Simulation summary

Task: estimate the PBEsol result for the band of the antisymmetric deformation of CH3 bonded to Ga (4 modes per cell) at the reacting site before the step O-GaMe2* + H2O → O-GaMe(OH)* + CH4 (earlier: GaMe3 binds at O-H and loses Me as CH4) on amorphous InGaZnO4 with a surface OH density of 6.9 nm⁻² (1.2 nm² surface cell) (remark: such values missed their lab check in r2SCAN+rVV10; one small patch, and a learned potential made the glass; noisy force constants).
Answer: intensity-weighted average harmonic wavenumber 1380 1/cm